First-principles data

At the PBEsol level, LaMnCuP2 [#22] shows an average DOS within approximately ±0.4 eV of the Fermi level of 0.705 states/eV per atom, a spin polarization ratio near the Fermi energy of -4.59 % and a maximum local spin moment of 1.579 μ_B.

According to r2SCAN, TaNbAl6 [P4/mmm] has an average DOS within approximately ±0.4 eV of the Fermi level of 0.150 states/eV per atom.